DFT results

According to r2SCAN+rVV10, AgIn2SbTe2 (I-4m2) has a formation energy of -0.28 eV/atom.
At the r2SCAN meta-GGA level, Mn₈Nb₃Sc₂V₂ (No. 82) shows a formation energy of -0.04 eV/atom.
According to r2SCAN+rVV10, Cu₂FPS₄Sn (No. 129) has a formation energy of -0.45 eV/atom.
According to r2SCAN meta-GGA, KTe₂Ti (No. 164) has a formation energy of -1.03 eV/atom.
According to r2SCAN meta-GGA, AuGeN (No. 166) has a formation energy of 0.03 eV/atom.
At the r2SCAN meta-GGA level, Cs₂I₆SnSr (No. 14) shows a formation energy of -1.48 eV/atom.
According to r2SCAN+rVV10, Ca4AuSb3 (Cc) has a formation energy of -1.07 eV/atom.
According to r2SCAN meta-GGA, AlB₂FeRh₄Sc₂ (No. 123) has a formation energy of -0.59 eV/atom.